1. N on Ge's site with added H near the interface of pseudomorphic Si0.5Ge0.5 on Si(001), distance from interface 1 into the Si0.5Ge0.5: 3.1 Å: r2SCAN meta-GGA (remark: one site in one model; not checked against measurements) binding energy (positive if bound) relative to a free H atom (charge -1 before and after) 2.51 eV, binding energy (positive if bound) relative to a free H atom (Fermi level at the CBM of Si0.5Ge0.5) 2.51 eV
2. monoclinic HfO2 (P21/c), Ca on Hf's site next to interstitial H, net spin 1 μB at charge -2 and 0 μB at charge -3, in a metastable form at charge -2: HISS (remark: one charge is never the lowest (negative U); the pair isn't bound at some charges; such values missed their lab check) relaxation energy (charge -2, from the geometry of charge -3) 1.91 eV, Huang Rhys factor (charge -2, from the geometry of charge -3) 58, effective phonon energy (charge -2, along the -2/-3 configuration coordinate) 30 meV, relaxation energy (charge -3, from the geometry of charge -2) 2.30 eV, Huang Rhys factor (charge -3, from the geometry of charge -2) 57, effective phonon energy (charge -3, along the -2/-3 configuration coordinate) 37 meV
3. c-BN, C_i, q = -1, S = 1/2, n_def = 1 × 10²⁰ cm⁻³, no scattering by free electrons or holes: HSE06 (partly with r2SCAN force constants) + T-matrix and Boltzmann transport (remark: the same calculation in r2SCAN missed its lab check on dopants that give free carriers; the defect's scattering is probably a little low; leaves out scattering by the defect's spin or reorientation; from a small supercell, whose images affect the defect strongly) mean phonon-defect scattering rate from the force-constant change alone (3 THz) 0.27 ns⁻¹, mean phonon-defect scattering rate from the force-constant change alone (4 THz) 0.96 ns⁻¹, mean phonon-defect scattering rate from the force-constant change alone (6 THz) 8.1 ns⁻¹, mean phonon-defect scattering rate from the force-constant change alone (8 THz) 150 ns⁻¹, mean phonon-defect scattering rate from the force-constant change alone (12 THz) 110 ns⁻¹, mean phonon-defect scattering rate from the force-constant change alone (16 THz) 94 ns⁻¹
4. ZrF4* + H* → ZrF3* + HF* step on the Si-terminated ZrSi2 (021) surface (cell axes ordered c < a < b): rev-vdW-DF2 (remark: this method puts whole depositions too far uphill) reaction energy (each species adsorbed separately) 1.41 eV
5. 4H-SiC (P63mc), C on Si's site next to Sc on Si's site, 4H polytype, charge -1, on the Si site with 4 C at 1.88 to 1.89 Å: r2SCAN meta-GGA (remark: such values missed their lab check) initial-state C 1s binding-energy shift from the perfect crystal (one atom 3.1 Å from the defect's centre) 0.33 eV, initial-state C 1s binding-energy shift from the perfect crystal (one atom 3.4 Å from the defect's centre) -0.09 eV, initial-state Si 2p binding-energy shift from the perfect crystal (one atom 3.5 Å from the defect's centre) -0.52 eV, initial-state C 1s binding-energy shift from the perfect crystal (one atom 3.5 Å from the defect's centre) -1.37 eV, initial-state Si 2p binding-energy shift from the perfect crystal (one atom 3.9 Å from the defect's centre) -0.27 eV, initial-state Si 2p binding-energy shift from the perfect crystal (mean over 2 atoms 4.0 Å from the defect's centre) -0.27 eV
6. the reaction NH3* → NH2* + H* on Ru(10-15) precovered with 1.2 chd per nm², 1.69 nm² cell, chd: 1,3-cyclohexadiene: optB88-vdW//rev-vdW-DF2 (remark: not checked against measurements) reaction energy (each species adsorbed separately) -0.60 eV
7. non-crystalline Ga-Zn oxide of metal composition Ga:Zn = 5:1, O atom (bonded to 3 Ga; 1.56 Å from the defect) at interstitial H (charge +1; as a hydroxyl; nearest metals Ga at 2.4 Å, Zn at 2.5 Å, Zn at 2.5 Å, Ga at 2.6 Å and Ga at 2.8 Å): r2SCAN meta-GGA (remark: not checked against measurements; a learned potential made the glass; without the cell's charged background, about 0.2 eV higher per unit of positive charge; with the core hole its sign may differ) initial-state O 1s binding-energy shift (relative to its element's mean in the defect-free film) 0.28 eV, initial-state O 1s binding-energy shift (relative to the same atom without the defect) 0.37 eV
8. non-crystalline In-Ga oxide of metal composition In:Ga = 1:5, O atom (bonded to 3 Ga; 2.66 Å from the defect) at an O vacancy with two H 4.0 and 5.8 Å away (charge +2; as one H on metal and a hydroxyl; the missing O was bonded to 3 Ga; the metals nearest to the vacant site are Ga at 2.1 Å, Ga at 2.2 Å, Ga at 2.6 Å, Ga at 2.8 Å and Ga at 3.0 Å): r2SCAN meta-GGA (remark: such values missed their lab check; a learned potential made the glass; includes a lasting rearrangement of the glass) quadrupole coupling C_Q of ¹⁷O 5.83 MHz, field-gradient asymmetry η 0.14
9. α-cristobalite SiO2(101) with 4.9 single silanols per nm², N atom (in C4H13HfN2O; bonded to 2 C and Hf; one of 2 alike) of the adsorbed product of the step O-Hf(C5H5)(NMe2)2* + H2O → O-Hf(NMe2)2(OH)* + CpH (earlier: HfCp(NMe2)3 binds at O-H and loses NMe2 as HNMe2), coverage 0.61 per nm²: HSE06 ΔSCF on r2SCAN+rVV10 geometries (remark: not checked against measurements; the product may have lower forms) core-level N 1s binding-energy shift (relative to N bonded to 2 C and Hf in gaseous HfCp(NMe2)3, a mean over 3 such atoms) 0.74 eV
10. SrTiO3 in the cubic Pm-3m structure with 3.7% of the Ti atoms replaced by Sb (6.2×10²⁰ cm⁻³), periodically repeated neutral dopants, lattice constants fixed at the undoped r2SCAN values, no SOC: LAK on r2SCAN geometries (remark: not checked against measurements; forms that distort the whole host were lower) Fermi level above the conduction band edge 0.105 eV
11. a free-standing (001) film of 6 cation layers cut from α-PbO2-type (Pbcn) SnO2, indexed on a 4.7 × 5.7 × 5.2 Å cell, 2×1 cell, with 3 HF taken up on each face per 54 Å² cell: one-shot HSE06 on r2SCAN+rVV10 orbitals and geometries (remark: this method missed its lab check; sensitive to the arrangement of H; the k-mesh can miss a band edge) ionisation energy (from the bulk band edge, mean of both faces) 9.80 eV
12. monoclinic ZrO2 (No. 14), (Ti_Zr + N_O) complex, charge +2, spin 1/2, on the O site with 3 Zr at a mean 2.09 Å, about C1 symmetry, nucleus: Zr with 7 O at 2.07 to 2.28 Å, 3.12 Å from the atom with the most spin: DD-PBE0 on HSE06 geometries (remark: hardly checked against measurements for such a metal; the isotropic part lacks core polarization) axial ⁹¹Zr hyperfine coupling b (A∥ = a + 2b) -2.04 MHz
13. intermediate in the aqueous cleavage of the Ga-O bond of Ga(OH)2(H2O)-OGa(OH)2(H2O) (a cluster model of Ga2O3) by NH2OH (by its O), 3 further explicit waters, etchant at 1 mol/L, a path on which the metal first binds the new group; at this point: with the bond whole and a new group other than water on the metal: B3LYP-D4/C-PCM Ga-O distance (bond to the leaving group) 1.889 Å
14. amorphous InGaZnO4 with a low mass density of 5.24 g cm⁻³, O atom (neighbours Ga at 1.92 Å (which has 4 O), In at 2.16 Å (4 O), In at 2.37 Å (6 O), Zn at 2.37 Å (4 O); 2.19 Å from the defect) at an O vacancy (charge +2; the missing O was bonded to 1 In and 2 Ga; nearest metals Ga at 1.9 Å, Ga at 2.0 Å, In at 2.6 Å, In at 3.0 Å and Zn at 3.5 Å), spectral broadening 1 eV, measured ZnO peak used as the energy calibration standard: LAK with a full core hole on r2SCAN geometries (remark: not checked against measurements; a learned potential made the glass) peak cross-section of the O K-edge absorption (1st of 2 peaks) 1.17 Mb, peak cross-section of the O K-edge absorption (2nd of 2 peaks) 0.51 Mb
15. single hydrogen atom on a suspended single-layer 1H-WS2 membrane with one sulfur atom missing from its upper side: HSE06-D3(BJ) on r2SCAN+rVV10 geometries (remark: r2SCAN+rVV10 missed the one such barrier measured; partly strain, at r2SCAN+rVV10's lattice constant) energy relative to an adatom on the pristine sheet (at the transition state for passing through) 0.22 eV
16. amorphous In-Ga oxide (In:Ga = 1:2), O atom (bonded to 3 Ga; to 1 In and 3 Ga without the defect; 3.55 Å from the defect) at an O vacancy (charge +2; the missing O was bonded to 1 In and 2 Ga; nearest metals Ga at 2.1 Å, Ga at 2.2 Å, In at 2.9 Å, In at 3.3 Å and Ga at 3.4 Å): r2SCAN meta-GGA (remark: such values missed their lab check; a learned potential made the glass) quadrupole coupling C_Q of ¹⁷O 5.68 MHz, field-gradient asymmetry η 0.29
17. SiH3SiH2SiH2 adsorbed on Ni/Si-terminated NiSi(111) precovered with 1.9 (EtCp) per nm², periodic surface cell of 1.54 square nanometres: optB88-vdW//rev-vdW-DF2 (remark: the same calculation in rev-vdW-DF2 missed its lab check on clean surfaces) formation energy (against SiH4(g) and H2(g)) -1.18 eV
18. Si44O66 model of amorphous SiOₓ with x = 1.5, one N2 molecule, min.-energy site, 1 cell, d(center–nearest atom) = 3.05 Å in pristine glass, min. contact d(N···O) = 2.95 Å: rev-vdW-DF2 on r2SCAN+rVV10 geometries (remark: not checked against measurements; the glass is a bond-switching model) solution energy (from the free gas, negative if bound) -0.27 eV
19. one adsorbed gold atom at a step with a triangular microfacet (B type) on the (111) surface of iridium: DFT (PBEsol) energy at the step's foot relative to the terrace -0.719 eV
20. quartz-type GeO2, (Va_Ge + P_Ge) complex, most stable configuration of each charge state: HSE06 hybrid DFT (remark: depends on the cell's size; not checked against measurements) change in formation energy at a hydrostatic volume change of -1.5% (charge -1, Fermi level at the valence band top) -140 meV, change in formation energy at a hydrostatic volume change of +1.5% (charge -1, Fermi level at the valence band top) 137 meV, change in formation energy at -2% biaxial strain in the (001) plane (charge -1, Fermi level at the valence band top) -394 meV, change in formation energy at +2% biaxial strain in the (001) plane (charge -1, Fermi level at the valence band top) 362 meV, change in formation energy at -1% strain under uniaxial stress along [100] in the most favourable orientation (charge -1, Fermi level at the valence band top) -169 meV, change in formation energy at +1% strain under uniaxial stress along [100] in the most favourable orientation (charge -1, Fermi level at the valence band top) -50 meV
21. amorphous Ga-Zn oxide (Ga:Zn = 1:5), O atom (neighbours Ga at 1.84 Å (which has 4 O), Zn at 1.90 Å (3 O), Zn at 1.95 Å (4 O); 2.86 Å from the defect) at an O vacancy (charge 0; the missing O was bonded to 4 Zn; nearest metals Zn at 1.6 Å, Zn at 1.7 Å, Zn at 1.7 Å, Zn at 2.0 Å and Zn at 3.1 Å): HSE06 on r2SCAN geometries (remark: such values missed their lab check; a learned potential made the glass) quadrupole coupling C_Q of ¹⁷O 3.66 MHz, field-gradient asymmetry η 0.81
22. ZnS (No. 216), N_S substitutional defect at a 30° Shockley partial with S core, Burgers vector 1/6⟨112⟩, line along ⟨110⟩, glide plane (111), core structure: glide set, unreconstructed, one defect per 15.2 Å of line: r2SCAN meta-GGA (remark: this method missed its lab check in Si; includes the potential of a charged line, which depends on the cell) binding energy to the dislocation (positive if they attract, charge -1) -0.41 eV
23. zinc blende Zn0.67Mg0.33O with S on 2.08% of the anion sites, stress-free, one quasi-random Zn32Mg16O47S cell: HSE06 on r2SCAN+rVV10 geometries (remark: this method missed its lab check) calculated band gap (counting any defect levels) 2.98 eV
24. SiH3SiH2 adsorbed on Si-terminated NbSi2(10-12) precovered with 16.3 F per nm², 1.53 nm² cell: rev-vdW-DF2 (remark: the surface itself rearranges; an adsorbed state may be short-lived; the layer has a lower arrangement that the search missed; may include a further rebuilding of the surface) shortest bond from adsorbate Si to surface Si 2.40 Å, Si-H bond length within the adsorbate 1.49 Å, Si-Si bond length within the adsorbate 2.36 Å